Task: estimate the r2SCAN+rVV10 with HSE06 band edges result for F_{S} in ordered CdTe0.75S0.25 (Pmm2).
Answer: luminescence band width at 300 K for capture of a hole by the defect with charge -1 0.34 eV

Task: estimate the hybrid DFT (HSE06) result for Be_{i} in wurtzite beryllium monoxide (P6_3mc) (remark: further charges may be stable).
Answer: luminescence band width at 300 K for capture of a hole by the defect with charge +1 1.15 eV

Task: estimate the r2SCAN with HSE06 band edges result for In_{As} in Li4InAsO6 (C2).
Answer: emission linewidth at 300 K for electron capture by the -1 charge state 0.73 eV

Task: estimate the r2SCAN with HSE06 band edges result for In_{Sn} in rutile tin(IV) oxide (P4_2/mnm) (remark: further charges may be stable).
Answer: emission linewidth at 300 K for electron capture by the 0 charge state 0.62 eV

Q: What does r2SCAN with HSE06 band edges give for N_{In} in ordered In0.125Ga0.875N (Cm)?
A: The luminescence band width at 300 K for capture of a hole by the defect with charge 0 is 0.47 eV.

Q: What does r2SCAN+rVV10 with HSE06 band edges give for K_{Ba} in barium hydroxide iodide (Pnma) (remark: further charges may be stable)?
A: The emission linewidth at 300 K for electron capture by the 0 charge state is 0.73 eV.

Q: What does r2SCAN with HSE06 band edges give for V_{Ti} in ordered Ba0.75Sr0.25TiO3 (I4mm) (remark: further charges may be stable; By its imaginary polar vibration the perfect crystal would distort at 0 K, and these numbers are for the undistorted form)?
A: The emission linewidth at 300 K for electron capture by the +1 charge state is 0.79 eV.

Q: What does r2SCAN with HSE06 band edges give for O vacancy in Mg2ZnO3 (P-3m1) (site 2d at 1/3 2/3 0.83) (remark: further charges may be stable)?
A: The luminescence band width at 300 K for capture of a hole by the defect with charge +1 is 0.64 eV.